Hf5Ga (Cmmm), (0 1 0)-oriented surface, 6.5 Å film by PBEsol => calculated band gap 0.00 eV
HfV2O6 (C2/m), (1 1 0)-oriented surface, 6.5 Å film by HSE06 => net moment 0.22 μB/atom
GaAlNAs (Pmn21), (1 0 0)-oriented surface, 5.2 Å film by r2SCAN+D4 => calculated band gap 1.18 eV
KLiSe (P4/nmm) by PBEsol => calculated band gap 2.58 eV
BaYb2NiO5, (100) thin film, about 7 Å thick, with Co for the outermost Ni by PBEsol (remark: doubtful; 4f levels left out) => ionization energy 2.42 eV
Sr2Au (I4/mcm), V_{Au}⁰ center, 24-atom cell by PBEsol => density of states within about 0.4 eV of the Fermi level 0.817 states/eV per atom
In5GaTeSe5 (P3m1), neutral In vacancy (site 1 of 5), 36-atom cell, from the pure elements by MACE-MPA-0+D3(BJ) (machine-learned potential) => defect formation energy 1.54 eV
VRuCoNi (Pmmm), Ag_{Ru} center, 12.5% Ag by r2SCAN (remark: doubtful) => density of states within about 0.4 eV of the Fermi level 0.642 states/eV per atom, spin polarisation near the Fermi level -41.81 %, net spin moment of the cell 9.898 μB, largest spin moment on one atom 1.668 μB
YCd2BiO6 (R3), H_{i}⁰ center, 30-atom cell, from the pure elements by vdW-DF2 (remark: doubtful: it includes the strain energy of another functional's geometry) => defect formation energy 0.15 eV
MgCd3S2Te2 (Cm) by r2SCAN (remark: doubtful) => hole mass (harmonic mean over directions) 0.335 m_e
Hf2PtNiSi2 (R3m) by PBEsol => volume 17.1 Å³/atom
ordered Hf0.75Zr0.25C (P4/mmm), Sc_{Hf} center (site 1 of 2), 1 in 12 by r2SCAN+rVV10+SOC (remark: doubtful: it includes the strain energy of another functional's geometry) => substitution energy 1.09 eV